Calculated properties

HfO2: polar orthorhombic HfO2 with 1 La and 2 O added, and 1 Hf removed, in charge state −1, structure 2377be
functional: PBEsol
energy referenced to the starting point: 0.13 eV

Si: the Si(001) surface with 1 Ge and 2 Si added, structure e8dd0e
functional: PBEsol
energy referenced to the starting point: 0.20 eV